DFT results

PBEsol on r²SCAN+rVV10 geometries gives anatase TiO2 with 1 Mg for Ti and 2 interstitial H in 16 formula units (lowest arrangement found, stress-free, space group P1, the ideal anatase cell's axes a ≤ b) (remark: this method missed its lab check) an optical dielectric constant along the a axis of 6.48, a high-frequency dielectric constant along b of 6.50 and a c-axis electronic dielectric constant of 5.84.